{"formula": "TiAlGa2O6", "sg": "R3, rhombohedral", "xc": "PBE", "remark": "doubtful: it includes the strain energy of another functional's geometry", "energy of mixing from TiAl3O6 and TiGa3O6 in the R3 structure [meV/atom]": 6.037}